We ran MACE-MPA-0 (machine-learned potential) on BaMgZn₂Al₂ intermetallic [P3̄m1] and found that its average volume per atom is 23.2 Å3/atom.

When cesium silver iodide (Cs₃Ag₂I) [P4/mmm] is calculated with DFT-r2SCAN, the average volume per atom is 45.9 Å3/atom.

When PtPdNi2Si2 [P4mm] (-0.8% uniaxial strain along [001]) is calculated with DFT-r2SCAN, the average volume per atom is 12.6 Å3/atom.

We ran DFT-PBEsol on In3Al2P3As2 [Imm2] (+2% biaxial strain in the (001) plane) and found that its average volume per atom is 24.7 Å3/atom.